Calculated properties

intermetallic La3Ni7Au2 in #166 was studied in r2SCAN, where its wavelength of the reflectance dip equals 400 nm and its R at the reflectance dip equals 51 %.
Mn3Co4Ge (manganese cobalt germanide) in #139 was studied in r2SCAN, where its heat of formation equals -0.19 eV atom⁻¹.